Calculated properties

crystal & system & theory & remark & reaction energy for filling the oxygen vacancy with ½N$_{2}$ (charge state 0 → -1, Fermi level at the CBM, negative if favorable) [eV] & reaction energy for filling the oxygen vacancy with ½N$_{2}$ (charge state +2 → -1, Fermi level at the CBM, negative if favorable) [eV] \\
\hline
N_O defect in amorphous InGaZnO$_{4}$ & O site with bonds of 1.86 Å to Ga, 2.17 Å to In, and 2.18 and 2.19 Å to Zn before substitution & HSE06 & a learned potential made the glass; not checked against measurements, and a related check on crystals missed; one site in one model & 0.27 & 0.21 \\